First-principles data

- amorphous InGaZnO4, In atom (bonded to 6 O; 3.43 Å from the defect) at interstitial H (charge -1; as H on metal; nearest metals Ga at 1.8 Å, In at 2.0 Å, Zn at 2.3 Å, Ga at 2.9 Å and In at 3.2 Å): r²SCAN (remark: such values missed their lab check, which had only other elements; a learned potential made the glass; usually not the lowest form at this charge; includes a lasting rearrangement of the glass) ¹¹⁵In quadrupolar coupling constant C_Q 118 MHz, quadrupole asymmetry parameter η 0.59
- non-crystalline In–Ga–Zn oxide with [In]:[Ga]:[Zn] = 4:2:3, O atom (neighbours Ga at 1.81 Å (which has 3 O), Zn at 1.98 Å (4 O), In at 2.11 Å (5 O); 3.19 Å from the defect) at an O vacancy (charge +1; the missing O was bonded to 1 In, 1 Ga and 1 Zn; nearest metals Ga at 1.9 Å, Zn at 2.4 Å, In at 2.5 Å, Zn at 2.9 Å and In at 3.5 Å): HSE06 on r²SCAN geometries (remark: a learned potential made the glass; it may ionize in a larger cell; this form is never the stable one in HSE06) s-projected atomic spin population (PAW sphere) 0.008 electrons, p contribution to the atom's net spin in its projector augmented-wave (PAW) sphere 0.048 electrons
- the gas-phase reaction TiEt4 → TiEt3 + Et: a collision-limit estimate on r²SCAN-D4//PBE0-D3(BJ) (remark: not checked against measurements) log10 of the upper limit to the high-pressure-limit rate constant (s⁻¹) at 200 °C -7.2, log10 of the upper limit to the high-pressure-limit rate constant (s⁻¹) at 300 °C -2.5, log10 of the upper limit to the high-pressure-limit rate constant (s⁻¹) at 400 °C 0.7
- one extra H2O molecule (intact or dissociated into two OH groups) in amorphous In-Ga-Zn-O (In:Ga:Zn = 2:3:1), mean over near-void sites: HISS (remark: a learned potential made the glass; not checked against measurements, and a related check on crystals missed) energy of two hydroxyls relative to the intact molecule -0.65 eV
- short-circuited SrRuO₃/PbTiO₃/SrRuO₃ (001) capacitor with a tetragonal P4mm film and RuO₂-terminated electrodes, 17 cation planes thick, ending in PbO, cubic perovskite SrRuO3 strained to fit the film, abrupt single-domain model, planes counted from the interface that the polarization points away from: r²SCAN+rVV10 (remark: not checked against measurements) average Bader charge of the cations in cation plane 13 1.43 e, average Bader charge of the cations in cation plane 14 2.31 e, average Bader charge of the cations in cation plane 15 1.43 e, average Bader charge of the cations in cation plane 16 2.30 e, average Bader charge of the cations in cation plane 17 1.43 e
- bare (100) face of TiN, surface Ti atom (bonded to 5 N, and to F of the adsorbate; 0.1 Å below the adsorbate-free surface's top heavy atom; one of 2 alike) beside intact adsorbed hexafluorobutadiene, 0.86 nm⁻² coverage: r²SCAN ΔSCF on r²SCAN+rVV10 geometries (remark: its lab check passed, but had no case like this; partly dissociated, with a bond stretched by over 18%; at best metastable, as a reacted form is lower) Ti 2p3/2 BE shift from the substrate signal 0.31 eV, initial-state component of the Ti 2p3/2 binding energy shift with respect to the substrate line 0.42 eV, final-state contribution to the Ti 2p3/2 core-level shift relative to the substrate peak -0.11 eV
- the gas-phase dissociative electron attachment e⁻ + ZrH(NHMe)3 → ZrH(NHMe)2⁻ + NHMe: PBE0-D3(BJ)//ωB97X-D3(BJ) (remark: not checked against measurements) 0 K thermochemical threshold energy 3.80 eV
- isolated Cu adatom on W(100): RPBE (remark: the same calculation in r2SCAN+rVV10 missed its lab check on metal adatoms) E_ads (vs. isolated atom, negative = bound) -3.350 eV
- rutile TiO2 with 1 Sn for Ti in 8 formula units, (110) film at -2% biaxial strain, space group C2/m, the ideal rutile cell's axes a ≤ b, single domain at 0 K and fixed strain: PBEsol (remark: the same calculation in r2SCAN+rVV10 missed its lab check; undoped rutile TiO2 comes out much too soft) ⟨εs⟩ 75.9, static relative permittivity along the film normal 76.8, static dielectric constant ε0 in the a direction 74.6, static permittivity εb 74.6, c-axis static κ 78.3
- diamond cubic elemental silicon (Fd-3m), Sb_Si–C_Si pair, S = 1/2 center, net charge 0, symmetry ~C3v: HSE06 spin population summed over all C atoms 0.31 electrons, spin population summed over all Sb atoms 0.14 electrons, spin population summed over all Si atoms 0.55 electrons
- 4H-carborundum, V_C–Si_C pair, 4H polytype, charge -1, spin 1/2, on the quasi-cubic site of C and the quasi-cubic site of C, about C1 symmetry, nucleus: Si with 4 Si at 2.17 to 2.22 Å, part of the defect, 3.35 Å from the atom with the most spin: HSE06 (remark: the isotropic part lacks core polarization) Fermi-contact hyperfine coupling a for silicon-29 4.00 MHz, ²⁹Si anisotropic hyperfine parameter b (with A∥ = a + 2b) 0.50 MHz
- hexagonal indium(III) nitride, point defect Na_In: HSE06 (remark: an unsure finite-size correction; this method missed its lab check) (0/-) CTL above the VBM 0.56 eV, (0/-) CTL below the CBM 0.12 eV
- gaseous Ru(EtCp), name: (ethylcyclopentadienyl)ruthenium: r²SCAN-D4//ωB97X-D3(BJ) electronic energy of the quartet relative to the doublet 0.35 eV
- atomic F adsorbed on bare WC(0001), ending in W, adsorbate density 1.14 nm^-2: r²SCAN+rVV10 (remark: this method missed its lab check) adsorption energy, negative when adsorption is favourable -5.28 eV, Ead referenced to 0.5 F₂ -4.42 eV
- the aqueous cleavage of the Ti-N bond of Ti(NH2)3-NHTi(NH2)3 (a cluster model of a nitrogen-rich nitride of Ti) by HF2⁻, 3 further explicit waters, etchant at 1 mol/L, a path on which the metal first binds the new group: ωB97M-V/SMD//B3LYP-D4 (remark: this method missed its lab check; includes the metal's uptake of water; the metal may hold too few waters; forms with a further bridge, which can be much lower, were left out) ΔGRC relative to isolated reactants (T = 25 °C) -343.5 kJ/mol, ΔG‡(TS1) vs. separated reactants (Ti–F formation, 25 °C) -324.2 kJ/mol, Gibbs free energy change from the separated reactants to the bond-intact intermediate bearing a new non-water ligand on the metal center at 25 °C -367.0 kJ/mol, ΔG_TS2 relative to the free reactants (Ti-N breaking, T = 25 °C) -333.9 kJ/mol, G(product complex) − G(separated reactants) at 25 °C -398.3 kJ/mol
- elementary step BHF* + * → BH* + F* on Ir(211): RPBE//rev-vdW-DF2 (remark: not checked against measurements) reaction energy relative to isolated adsorbed species, without coadsorbate interactions -0.05 eV